DFT results

PET-OMAD-S (machine-learned potential) gives the scandium aluminum nitride Sc$_{6}$Al$_{2}$N in Fm-3m a longitudinal speed of sound in a polycrystal of 6.742 km/s, a transverse speed of sound in a polycrystal of 4.047 km/s and an elastic Debye temperature of 500.3 K.